When BaO3 [Aea2] is calculated with PBEsol (remark: without LO-TO splitting), the top zone-centre optical mode is 915 cm^-1.
When tetragonal Hf2NbSn [P4/mmm] is calculated with PET-OMat-S (machine-learned potential) (remark: without LO-TO splitting), the top zone-centre optical mode is 188 cm^-1.